Simulation summary

Task: estimate the r2SCAN result for Ag$_{2}$Al$_{2}$S$_{3}$Te in C2, no. 5 (remark: doubtful).
Answer: hole mass (harmonic mean over directions) 1.373 m_e

Q: What does r2SCAN give for Mg$_{2}$Zn$_{3}$SSe$_{4}$ in Cm, no. 8?
A: The hole mass (harmonic mean over directions) is 0.444 m_e.

Q: What does PBEsol give for K$_{2}$CdCl$_{4}$ in C2/m, no. 12 (remark: doubtful)?
A: The hole mass (harmonic mean over directions) is 1.392 m_e.

Task: estimate the r²SCAN+rVV10 result for BaRa$_{3}$Te$_{4}$ in Pm$\bar{3}$m, no. 221.
Answer: hole mass (harmonic mean over directions) 0.422 m_e and energy of mixing from RaTe and BaTe in the Fm-3m structure 5.268 meV/atom

Task: estimate the M11-L result for Cd$_{2}$Ge$_{2}$P$_{3}$As in C2, no. 5.
Answer: hole mass (harmonic mean over directions) 0.156 m_e

Q: What does GAM give for Ba2Zn2PAsO in Cm (remark: doubtful)?
A: The hole mass (harmonic mean over directions) is 0.427 m_e.

Task: estimate the PBEsol+D3 result for a free-standing 2D crystal of AuGaTe$_{2}$ in Ibam, no. 72 (2 layers).
Answer: hole mass (harmonic mean over directions) 0.210 m_e

Task: estimate the PBEsol result for Mg$_{2}$Ge$_{2}$PAs$_{3}$ in C2, no. 5.
Answer: hole mass (harmonic mean over directions) 0.173 m_e, shear modulus (Hill average) 26.15 GPa, Young's modulus (Hill average) 68.47 GPa, Poisson's ratio (Hill average) 0.309, longitudinal speed of sound in a polycrystal 4.927 km/s and transverse speed of sound in a polycrystal 2.589 km/s